a-Al2O3/a-InGaZn4O7 interface with a nearby oxygen vacancy, 5.2 Å into the amorphous Al2O3 from interface 1, total charge 0, reaction: the O vacancy + H2 → 2 H on its cations; r²SCAN (remark: one path at one site in one model; may include a change elsewhere in the stack; only H's modes are counted, with one too many at the saddle; not checked against measurements); zero-point energy correction to the forward activation energy, with hydrogen: -0.139 eV; ZPE(TS) − ZPE(initial state), D isotope: -0.099 eV; zero-point shift of the backward barrier, protium: -0.121 eV; ΔZPE‡_rev (D): -0.085 eV; ZPE correction to the reaction energy (H): -0.019 eV; zero-point energy correction to the reaction energy, with deuterium: -0.013 eV